First-principles data

Calculations on monoclinic In2SSeTe (space group Pm, No. 6) with HSE06+D3(BJ) (remark: doubtful: it includes the strain energy of another functional's geometry) yield an enthalpy of formation of -0.6 eV per atom.
With mBEEF, we obtain for TaSe5 (space group Cmcm) (remark: doubtful: it includes the strain energy of another functional's geometry) an enthalpy of formation of -0.3 eV per atom.
With RPA@r2SCAN, we obtain for hexagonal Ta4Ti3 (space group P6/mmm, No. 191) an enthalpy of formation of 0.2 eV per atom.
With PBEsol, we obtain for monoclinic Sr2Nb2O7 (space group C2/m, No. 12) an enthalpy of formation of -3.0 eV per atom.
Calculations on monoclinic FeS2I (space group C2/m, No. 12) with PBEsol (remark: doubtful) yield an enthalpy of formation of -0.3 eV per atom.
Calculations on Au3Ni4 (space group C2/m) with mBEEF (remark: doubtful: it includes the strain energy of another functional's geometry) yield an enthalpy of formation of 0.0 eV per atom.
With LDA, we obtain for MgAuB4 (space group P6/mmm) an enthalpy of formation of 0.3 eV per atom.
With rVV10, we obtain for SnSe (space group R-3m) an enthalpy of formation of -0.4 eV per atom. Experimentally, SnSe (Pnma) has a formation enthalpy of -91 kJ/mol, or -0.472 eV/atom.